## fifth transition state in the aqueous cleavage of the Si-O bond of Si(NH2)3-OSiH3 (a cluster model of silicon oxynitride) by acid hydrolysis with H3O⁺, 3 further explicit waters, etchant at 1 mol/L, associative path; at this point: Si-O breaks
B3LYP-D4/C-PCM results
Si-O bond distance (bond to the leaving group): 2.532 Å
imaginary-mode frequency νi (magnitude): 66 cm^-1

## second transition state for Si–O bond breaking in SiO₂ wet etching by aqueous F⁻ (cluster model Si(OH)₃-OSi(OH)₃), 2 further explicit waters, etchant at 1 mol/L, associative path; at this point: Si-O breaks
B3LYP-D4/C-PCM results
Si-O bond distance (bond to the leaving group): 2.411 Å
imaginary-mode frequency νi (magnitude): 84 cm^-1